Within r2SCAN+rVV10, Ge substituting for B (next to 3 P and 1 Sb) in B3P2Sb (space group Imm2) (1 in 27) is found to have a substitution energy of 2.31 eV.